As measured, Na2S (Fm-3m) has a bulk modulus of 49.4 GPa (antifluorite). When antifluorite Na2S in Fm-3m is calculated with PET-OMAD-S (machine-learned potential), the bulk modulus is 28 GPa.

We ran N12 on Rb2Ag2SeTe in P-6m2 and found that its bulk modulus is 25 GPa.

We ran SevenNet-0 (machine-learned potential) on HfZr2VN4 in Pmmm and found that its bulk modulus is 255 GPa.

When Mg3Y2O6 in R3m is calculated with GGA-PBEsol, the bulk modulus is 116 GPa.

We ran GGA-PBEsol on LaMnPb in P4/nmm (remark: not the ground state) and found that its bulk modulus is 61 GPa.

When YSeF in P-6m2 is calculated with GGA-PBEsol, the bulk modulus is 101 GPa.

When Y3Fe2Mg in P4/mmm is calculated with PET-OMat-S (machine-learned potential), the bulk modulus is 44 GPa.

When Li2SrTe2 in P-3m1 is calculated with GGA-PBEsol, the bulk modulus is 31 GPa.

When TiRu7 in Fmm2 is calculated with GGA-PBEsol, the bulk modulus is 312 GPa.

When Sr2Sn in Fm-3m is calculated with GGA-PBEsol, the bulk modulus is 27 GPa.

When LaCoIrGe2 in I-4m2 is calculated with PET-OMat-S (machine-learned potential), the bulk modulus is 114 GPa.

When In2Ga6Se7S in P3m1 is calculated with rVV10, the bulk modulus is 30 GPa.

When MgYZn2Ga in I-4m2 is calculated with GGA-PBEsol, the bulk modulus is 73 GPa.

When Ba4SrAu2S8 in I4/mmm is calculated with GGA-PBEsol, the bulk modulus is 50 GPa.

When Cs2ZrCl4Br2 in C2/m is calculated with vdW-DF2, the bulk modulus is 16 GPa.

When CsCd4As3 in P4/mmm is calculated with r²SCAN, the bulk modulus is 30 GPa.

When TiNbMo4 in P-3m1 is calculated with HISS, the bulk modulus is 244 GPa.

We ran PET-OMAD-S (machine-learned potential) on CdHg2ZnTe4 in R3m and found that its bulk modulus is 42 GPa.

We ran GFN1-xTB (tight binding) on B2NP in R3m and found that its bulk modulus is 214 GPa.

When Mg3Y3AgSi2 in P-62m is calculated with PET-OMat-S (machine-learned potential), the bulk modulus is 69 GPa.

We ran GGA-PBEsol on AgCuTl2Se4 in I-42m and found that its bulk modulus is 53 GPa.

We ran PET-OMAD-S (machine-learned potential) on Y3LuSb2Te2 in Cm and found that its bulk modulus is 60 GPa.

When ZrNbAl4 in F-43m is calculated with GGA-PBEsol, the bulk modulus is 133 GPa.

When NbV2C in Cmcm is calculated with GGA-PBEsol, the bulk modulus is 262 GPa.